DFT results

reduced-density amorphous InGaZnO₄ (ρ = 4.75 g cm⁻³), Ga atom (bonded to 4 O; 2.59 Å from the defect) at interstitial H (charge -1; as a hydroxyl; nearest metals Zn at 2.4 Å, Zn at 2.4 Å, Zn at 2.5 Å, Zn at 2.5 Å and Ga at 2.6 Å) by LAK on r2SCAN geometries (remark: such values missed their lab check; a learned potential made the glass; it may ionize in a larger cell; metals trap two of the electrons, and in HSE06 such forms are almost never as stable as charge +1; the sign means little, as η is near 1) -> ⁷¹Ga quadrupole coupling C_Q (eQV_zz/h) -9.9 MHz
MoBr₄/SiH₄ thermal ALD process for Mo on Mo(110), doses: 10 Pa for 2 s then 100 Pa for 10 s, with 5 s purges by a mean-field microkinetic model on r2SCAN+rVV10//rev-vdW-DF2 (worse than guessing on published processes) (remark: this model missed its lab check; some by-products' volatility is assumed; no growth of Mo, with solid Si favoured; that may be false, as this functional puts deposition too far uphill) -> net areal density of Mo atoms added per cycle at 100 °C 0.00 atoms/nm²
[Ir(OH)₃(H₂O)₃]+ in water, octahedral, S = 1/2 by ωB97M-V/SMD//B3LYP-D4 with no outer waters -> Ir charge in Knizia's intrinsic atomic orbital scheme 1.69 e, mean IAO fragment charge per hydroxido ligand -0.47 e, IAO group charge averaged over the water ligands 0.24 e, IAO charge on the most positive H 0.456 e, spin density condensed to the iridium atom 0.68
a-HfO₂ slab with 6.7 surface OH per nm², reaction [C6H5N]H* + Hf(NMe2)4 → [C6H5N]Hf(NMe2)3* + HNMe2 (Hf(NMe2)4 = tetrakis(dimethylamido)hafnium) at a full inhibitor layer of aniline (bound by aniline + OH* → C6H6N* + H2O; 4.2 per nm²), 1.19 nm² surface unit cell, gas-phase pressure of 10 Pa by transition-state theory on optB88-vdW//r2SCAN+rVV10 (remark: not checked against measurements; a higher saddle may lie on the way; an unconfirmed saddle; one patch of a glass that a learned potential made; with estimated vibrations) -> log10(net TOF / s⁻¹) at 150 °C, without competing reactions -16.2, log10(net TOF / s⁻¹) at 250 °C, without competing reactions -14.3, log10(net TOF / s⁻¹) at 350 °C, without competing reactions -13.0
Mg/Ti co-substituted wurtzite AlN with cation-site fractions of 8.33% Mg and 8.33% Ti, (0001) layer biaxially strained by +2%, one Al₄₀Mg₄Ti₄N₄₈ quasirandom cell, no configurational averaging by r2SCAN+rVV10 -> volumetric mass density 3.229 g/cm3, effective frequency of polar phonons polarised perpendicular to c 620 cm-1, effective polar-mode frequency along the c-axis 537 cm-1
the reaction Rh(EtCp)(CO)2(g) → Rh(s) + 19/20 cyclo[C(CHCH3)CHCHCHCH](g) + 2 CO(g) + 7/20 CH4(g) by ωB97M-V with measured sublimation enthalpies (remark: this method missed its lab check) -> change in enthalpy on reaction, ΔH, at 298 K 1.06 eV
initially bare (101̄0)-oriented GaN after a surface uptake of 6.1 × 10¹⁴ HCl/cm², reaction HCl(g) → HCl(surface, split or whole), 0.99 nm^2 surface supercell by RPBE//r2SCAN+rVV10 (remark: not checked against measurements) -> mean differential reaction energy over the range from zero to this coverage -2.26 eV, mean differential reaction energy over the coverage step from 4.1 per nm² to this coverage -1.69 eV
decomposition of adsorbed SiCl₃OC(CH₃)(CHC(CH₃)(O)) to adsorbed acetylacetonate and adsorbed SiCl₃ on the silicon-terminated (111) surface of CoSi₂, acac: acetylacetonate by rev-vdW-DF2 (remark: not checked against measurements; a lower, chelated state may have been missed) -> reaction energy for separately adsorbed reactants and products -0.40 eV
MFM capacitor of tetragonal (P4mm) PbTiO₃ (001) with its Rh-terminated RhAl(001) top and bottom electrodes shorted, 16 cation planes thick, ending in TiO2 below and PbO above, CsCl-type RhAl strained to fit the film, abrupt single-domain model, polarized away from the top interface, planes counted from the interface that the polarization points away from by r2SCAN+rVV10 (remark: not checked against measurements; the electrode is strained by up to 7.8%) -> Bader charge averaged over the cations in cation plane 7 1.43 e, Bader charge averaged over the cations in cation plane 8 2.30 e, Bader charge averaged over the cations in cation plane 9 1.43 e, Bader charge averaged over the cations in cation plane 10 2.30 e, Bader charge averaged over the cations in cation plane 11 1.43 e, Bader charge averaged over the cations in cation plane 12 2.30 e
bare Cu(111) surface, H2 adsorbed on a full inhibitor layer of acetic acid (bound by AcOH → C2H3O2* + ½ H2; 6.7 per nm²), simulation cell cross-section 1.48 nm² by RPBE//r2SCAN+rVV10 (remark: r2SCAN+rVV10 missed its lab check on layers' densities and losses) -> molecular E_ads, negative for exothermic adsorption 0.28 eV
surface reaction SiF₂I₂* → SiF₂I* + I* on the Ni-terminated δ-Ni₂Si(100) surface (axes b < a < c) by r2SCAN+rVV10//rev-vdW-DF2 (remark: the same calculation in rev-vdW-DF2 missed its lab check) -> transition-state energy relative to the adsorbed reactant 0.26 eV, apparent activation barrier, referenced to the gas-phase reactant -1.38 eV
C54 TiSi2 (Fddd), Be on Ti's site by RPBE (remark: not checked against measurements) -> lowest principal value of the force dipole tensor (positive when it dilates the crystal) -6.0 eV, intermediate principal elastic dipole component (sign convention: positive = expansive) -1.3 eV, largest principal value of the elastic dipole tensor (positive for lattice expansion) 0.9 eV
Mo₃Al (Pm3̄n), off-center F on the Al site by PBEsol + defect scattering theory (remark: not checked against measurements) -> residual resistivity per atomic percent in the dilute limit 21.8 μΩ cm per at.%
Bi-for-Ga substitution in a freestanding monolayer of GaSe by HSE (remark: such sites, shapes and spins missed their lab check) -> net spin polarization N_↑ − N_↓ in the -2 charge state 0.0 μ_B, Bi–Ga bond length to the nearest neighbor (q = -2) 2.63 angstrom, Bader charge of the Bi atom in charge state -2 0.18 e
Al₅W (P6₃22), W vacancy defect (VW) by RPBE + dilute-defect thermodynamics (remark: not checked against measurements) -> low-temperature effective formation energy at exact stoichiometry 1.94 eV
calcium–rubidium neutral-atom pair in isolation, lowest state found, referenced to the free atoms by scalar-relativistic CCSD(T) (remark: not checked against measurements) -> interaction potential at an internuclear distance of 1.5 Å 27.37 eV, interaction potential at an internuclear distance of 1.6 Å 20.32 eV, interaction potential at an internuclear distance of 1.8 Å 11.60 eV, interaction potential at an internuclear distance of 2 Å 6.838 eV, interaction potential at an internuclear distance of 2.2 Å 4.407 eV, interaction potential at an internuclear distance of 2.4 Å 2.978 eV
the gas-phase dissociative electron attachment e⁻ + PtOBr2 → PtOBr + Br⁻ by ωB97M-V//ωB97X-D3(BJ) (remark: not checked against measurements; a ground state's spin is unsure; spin-contaminated) -> minimum energy thermochemically required for the reaction at 0 K -1.61 eV
bare Ru(0001) surface, isopropoxodimethylaluminium adsorbed on a full inhibitor layer of aniline (bound by aniline → C6H6N* + ½ H2; 1.9 per nm²), 1.57 nm² surface unit cell, gas-phase pressure of 10 Pa by transition-state theory on optB88-vdW//r2SCAN+rVV10 (remark: not checked against measurements; with estimated vibrations) -> log₁₀ of the equilibrium fractional surface coverage of the undissociated molecule at 250 °C, reactions excluded 0.0
gaseous MgHCl, name: chlorohydridomagnesium by ωB97M-V//ωB97X-D3(BJ) -> proportion of H 1s character in the vertically ionised molecular orbital 63 %, proportion of Cl 3p character in the vertically ionised molecular orbital 24 %, proportion of Mg 3s character in the vertically ionised molecular orbital 10 %, hole-orbital RMS radius (vertical ionisation) 1.9 angstrom
amorphous In-Ga-Zn-O (In:Ga:Zn = 2:1:1), In atom (bonded to 6 O; 2.63 Å from the defect) at interstitial H (charge -1; as a hydroxyl; nearest metals In at 2.6 Å, Zn at 2.6 Å, In at 2.6 Å, In at 2.6 Å and Zn at 2.7 Å) by r²SCAN (remark: such values missed their lab check, which had only other elements; a learned potential made the glass; it may ionize in a larger cell; metals trap two of the electrons, and in HSE06 such forms are almost never as stable as charge +1) -> indium-115 quadrupolar coupling C_Q -224 MHz, asymmetry parameter of the nuclear quadrupole interaction 0.39
Al₇BN₈ (Cm), C substituting for N (CN), ordered alloy, substitution at a 2a site surrounded by 1 boron and 3 aluminum atoms, on average 1.83 Å away by DD-RSH-CAM (remark: a charge may not be stable; this method missed its lab check on levels) -> emission linewidth at 300 K for electron capture by the 0 charge state 0.73 eV
GaAs(100)-(2×2), ending in As dimers with one H each, surface As atom (bonded to H, As and 2 Ga; 0.4 Å below the surface's top heavy atom; one of 4 alike) by r2SCAN ΔSCF on r2SCAN+rVV10 geometries (remark: its lab check passed, but had no case like this; its calibration, in a metal, may not carry over) -> As 3d5/2 photoelectron peak position on a vacuum-referenced binding-energy scale calibrated with one experimental line 46.29 eV
(110)-oriented IrAl surface (Pm3̄m) by optB88-vdW//rev-vdW-DF2 (remark: not checked against measurements) -> surface formation energy 1.79 J m-2
cubic boron monoarsenide, F substituting for As (FAs), using elemental reference phases for the atomic chemical potentials by rev-vdW-DF2 with HSE06 band edges (remark: not checked against measurements) -> defect formation energy with EF halfway between the VBM and CBM 1.26 eV, most stable charge state with the Fermi level at midgap 0.00 e
bixbyite diindium trioxide (Ia3̄), Cu substituting for In (CuIn), In site type: 6 × O at mean 2.18 Å, spin polarization 3 μB at q = +1 and 2 μB at q = 0 by DD-r2SCAN (remark: the spin is unsure; from an extrapolated curve; such values missed their lab check) -> Franck–Condon shift dFC in charge state +1, from the geometry of charge state 0 0.91 eV, Huang-Rhys parameter for charge state +1, from the relaxed geometry of charge state 0 30
MoSi₂ (moly disilicide) (I4/mmm), C11b-type, [100] tensile loading, transverse and shear stresses relaxed by GGA-PBEsol -> tensile stress (true) at 1% extension 3.66 GPa, tensile stress (true) at 2.5% extension 8.86 GPa, tensile stress (true) at 5% extension 16.7 GPa, tensile stress (true) at 7.5% extension 23.5 GPa, tensile stress (true) at 10% extension 29.2 GPa, tensile stress (true) at 12.5% extension 33.9 GPa
perovskite SrTiO₃ with 1 Y and 1 Nb both substituting for Ti per 4 formula units, most stable configuration found, fully relaxed, P1 symmetry, pseudocubic a ≤ b ≤ c, clamped single-domain values at 0 K by r2SCAN+rVV10 with PBEsol's Born charges and ε∞ (remark: this method missed its lab check; the cell is polar, so this may be a frozen ferroelectric's response; omits the quantum motion that keeps real SrTiO3 non-polar) -> orientationally averaged static dielectric constant 39.3, total (electronic + ionic) dielectric constant along a 36.9, static dielectric tensor component εbb 37.1, static dielectric constant along c 43.8
otherwise H-terminated Si(001)-(2×1), reaction Ge2H6(g) → GeH3* + GeH3* (dissociative adsorption; GeH3 goes to the Si atom and GeH3 to the Ge atom) at the two atoms of one dimer (bare Si and bare Ge), periodic surface cell, 2.36 nm² by ωB97M-V//r2SCAN+rVV10 (remark: not checked against measurements; other bonds change too; the product isn't quite the equation's) -> product energy referenced to the separated reactants -1.24 eV
restructured a-Al₂O₃ with OH groups after adsorption of 3.6 HF molecules per nm², reaction HF(g) → HF(surface, split or whole), 1.11 nm^2 surface supercell by RPBE//r2SCAN+rVV10 (remark: not checked against measurements; a rebuilt layer, which a real surface needn't reach; one patch of a glass that a learned potential made) -> mean differential reaction energy over the range from zero to this coverage -1.02 eV, mean differential reaction energy over the coverage step from 1.8 per nm² to this coverage -0.88 eV
gaseous IrO2I, name: iododioxoiridium by CCSD(T)//ωB97X-D3(BJ) (remark: not checked against measurements) -> ionization energy without geometry relaxation 9.61 eV, adiabatic ionisation potential (AIP) 9.63 eV, adiabatic electron affinity 2.42 eV
amorphous In-Zn-O with In:Zn = 2:1, In atom (bonded to 6 O; 3.22 Å from the defect) at interstitial H (charge -1; as H on metal; nearest metals Zn at 1.7 Å, In at 2.0 Å, Zn at 2.7 Å, In at 2.8 Å and In at 3.2 Å) by HSE06 on r2SCAN geometries (remark: such values missed their lab check, which had only other elements; a learned potential made the glass; usually not the lowest form at this charge) -> indium-115 quadrupolar coupling C_Q -227 MHz
SiH₄ on β-Si₃N₄(0001) with surface coverages of 6.0 OH/nm² and 6.0 NH/nm², coverage 0.67 × 10¹⁴ cm⁻², molecular state by RPA@PBEsol//r2SCAN+rVV10 (remark: not checked against measurements; the surface is metastable, as it has a lower form) -> electronic adsorption energy ΔE_ads, exothermic negative -0.17 eV